Simulation summary

r²SCAN gives Cu18BeO [No. 160] a ΔHf of -0.22 eV atom⁻¹.
r²SCAN+rVV10 predicts that MoB6O12 [R-3] has a ρ_calc of 2.46 g cm⁻³, a formation energy ΔEcp relative to the most competing phases of 101 meV atom⁻¹ and an E_coh of 6.48 eV atom⁻¹.